With r²SCAN-D4//ωB97X-D3(BJ), we obtain for the gas-phase dissociative electron attachment e⁻ + YCp2(SH) → YCp(SH) + Cp⁻ (remark: not checked against measurements) a 0 K thermochemical threshold energy of 2.79 eV.
With CCSD(T)//ωB97X-D3(BJ), we obtain for the gas-phase dissociative ionization e⁻ + MoCpMe(CO) → MoCpMe + CO⁺ + 2 e⁻ (remark: not checked against measurements; some of this molecule's thresholds have a large triples correction; a ground state's spin is unsure) a 0 K thermochemical threshold energy of 15.52 eV.
Calculations on the gas-phase dissociative ionization e⁻ + Mg(NMe2) → Mg + NMe2⁺ (rearranged) + 2 e⁻ with CCSD(T)//ωB97X-D3(BJ) (remark: not checked against measurements) yield a 0 K thermochemical threshold energy of 7.04 eV.
With CCSD(T)//ωB97X-D3(BJ), we obtain for the gas-phase dissociative electron attachment e⁻ + Zr(vinyl)4 → Zr(vinyl)3 + C2H3⁻ (remark: not checked against measurements) a 0 K thermochemical threshold energy of 2.60 eV.
With ωB97M-V//ωB97X-D3(BJ), we obtain for the THF-loss channel leading to W(CO)5⁻ in gas-phase DEA to W(CO)5·THF (thf: tetrahydrofuran) (remark: not checked against measurements) a 0 K thermochemical threshold energy of -0.81 eV.
Calculations on the gas-phase dissociative ionization e⁻ + CoCp(CO)(thf) → Co(CO)(thf)⁺ + Cp + 2 e⁻ (thf: tetrahydrofuran) with r²SCAN-D4//ωB97X-D3(BJ) (remark: not checked against measurements; the double hybrid and the other functionals disagree; a ground state's spin is unsure) yield a 0 K thermochemical threshold energy of 8.86 eV.
With B2GP-PLYP-D3(BJ)//ωB97X-D3(BJ), we obtain for the gas-phase ion-pair formation e⁻ + CoCp(C2Me2) → Co(C2Me2)⁺ + Cp⁻ + e⁻ (C2Me2: 2-butyne) (remark: not checked against measurements; a ground state's spin is unsure; spin-contaminated) a 0 K thermochemical threshold energy of 7.57 eV.
With ωB97M-V//ωB97X-D3(BJ), we obtain for the gas-phase dissociative electron attachment e⁻ + TiEt4 → TiEt3 + C2H5⁻ (remark: not checked against measurements) a 0 K thermochemical threshold energy of 2.74 eV.
With B2GP-PLYP-D3(BJ)//ωB97X-D3(BJ), we obtain for the gas-phase dissociative ionization e⁻ + Zr(NHMe)(NMe2)3 → Zr(NHMe)(NMe2)2⁺ + NMe2 + 2 e⁻ (remark: not checked against measurements) a 0 K thermochemical threshold energy of 8.99 eV.
Calculations on the gas-phase dissociative ionization e⁻ + RhCl(CO)3 → RhCl(CO)2 + CO⁺ + 2 e⁻ with CCSD(T)//ωB97X-D3(BJ) (remark: not checked against measurements) yield a 0 K thermochemical threshold energy of 15.33 eV.
With PBE0-D3(BJ)//ωB97X-D3(BJ), we obtain for the gas-phase ion-pair formation e⁻ + SeMe(OSiMe3) → Se(OSiMe3)⁻ + CH3⁺ + e⁻ (remark: not checked against measurements) a 0 K thermochemical threshold energy of 10.60 eV.
With CCSD(T)//ωB97X-D3(BJ), we obtain for the gas-phase dissociative ionization e⁻ + HiPr-fmd → (CH3)2CHNCHNH + iPr⁺ + 2 e⁻ (parent molecule: N,N'-diisopropylformamidine) a 0 K thermochemical threshold energy of 10.88 eV.
With ωB97M-V//ωB97X-D3(BJ), we obtain for the gas-phase dissociative electron attachment e⁻ + LaCl2(OSiMe3) → LaCl2 + OSiMe3⁻ (remark: not checked against measurements) a 0 K thermochemical threshold energy of 2.92 eV.
With PBE0-D3(BJ)//ωB97X-D3(BJ), we obtain for the gas-phase dissociative electron attachment e⁻ + As(NEtMe)2(OH) → As(NEtMe)(OH)⁻ + NEtMe (remark: not checked against measurements) a 0 K thermochemical threshold energy of 1.65 eV.
Calculations on the gas-phase dissociative ionization e⁻ + NiCl2(tmeda) → NiCl(tmeda) + Cl⁺ + 2 e⁻ (tmeda: tetramethylethylenediamine) with r²SCAN-D4//ωB97X-D3(BJ) (remark: not checked against measurements; the double hybrid and the other functionals disagree) yield a 0 K thermochemical threshold energy of 16.84 eV.
With B2GP-PLYP-D3(BJ)//ωB97X-D3(BJ), we obtain for the gas-phase ion-pair formation e⁻ + TeH(NEt2) → TeH⁻ + NEt2⁺ (rearranged) + e⁻ (remark: not checked against measurements) a 0 K thermochemical threshold energy of 4.78 eV.
With CCSD(T)//ωB97X-D3(BJ), we obtain for the gas-phase dissociative ionization e⁻ + ZnEt(iPr) → Zn(iPr)⁺ + C2H5 + 2 e⁻ (remark: not checked against measurements) a 0 K thermochemical threshold energy of 9.60 eV.
Calculations on the gas-phase dissociative ionization e⁻ + Pt(CO)3(SMe2) → Pt(CO)3 + Me2S⁺ + 2 e⁻ with B2GP-PLYP-D3(BJ)//ωB97X-D3(BJ) (remark: not checked against measurements) yield a 0 K thermochemical threshold energy of 9.16 eV.
With B2GP-PLYP-D3(BJ)//ωB97X-D3(BJ), we obtain for the gas-phase ion-pair formation e⁻ + MnCp(CO)(NCMe) → Mn(CO)(NCMe)⁺ (rearranged) + Cp⁻ + e⁻ (NCMe: acetonitrile) (remark: not checked against measurements; a ground state's spin is unsure; spin-contaminated) a 0 K thermochemical threshold energy of 6.65 eV.
With ωB97M-V//ωB97X-D3(BJ), we obtain for the gas-phase dissociative ionization e⁻ + Co(CO)2(NO)(NMe3) → Co(CO)2(NMe3)⁺ + NO + 2 e⁻ (remark: not checked against measurements; spin-contaminated) a 0 K thermochemical threshold energy of 7.30 eV.
Calculations on the gas-phase ion-pair formation e⁻ + PH2(NMe2) → PH2⁻ + NMe2⁺ (rearranged) + e⁻ with ωB97M-V//ωB97X-D3(BJ) (remark: not checked against measurements) yield a 0 K thermochemical threshold energy of 7.36 eV.
Calculations on the gas-phase dissociative ionization e⁻ + Ga(MeCp)Me → GaMe⁺ + MeCp + 2 e⁻ with CCSD(T)//ωB97X-D3(BJ) (remark: not checked against measurements) yield a 0 K thermochemical threshold energy of 9.09 eV.
Calculations on the gas-phase dissociative electron attachment e⁻ + MoO2Cl2(OH2) → MoO2Cl(OH2)⁻ (as loosely held pieces) + Cl with CCSD(T)//ωB97X-D3(BJ) (remark: not checked against measurements; some of this molecule's thresholds have a large triples correction; a ground state's spin is unsure) yield a 0 K thermochemical threshold energy of 1.70 eV.
With CCSD(T)//ωB97X-D3(BJ), we obtain for the gas-phase dissociative electron attachment e⁻ + TaCl4(NH2) → TaCl4 + NH2⁻ (remark: not checked against measurements) a 0 K thermochemical threshold energy of 2.95 eV.